When a surface Al atom (bonded to 5 O; 1.9 Å below the adsorbate-free surface's top heavy atom) beside intact adsorbed CF2 on OH-terminated amorphous Al2O3 (7.2 OH nm⁻²) (0.90 nm⁻² coverage) is calculated with r2SCAN ΔSCF on r2SCAN+rVV10 geometries (remark: its lab check passed, but had no case like this; one small patch, and a learned potential made the glass; the surface is metastable, as it has a lower form; at best metastable, as a reacted form is lower; a bond of the surface opens), the core-level Al 2p3/2 binding-energy shift (relative to the substrate's own line) is 0.51 eV, the initial-state part of the Al 2p3/2 shift (relative to the substrate's own line) is 0.18 eV and the final-state (screening) part of the Al 2p3/2 shift (relative to the substrate's own line) is 0.33 eV.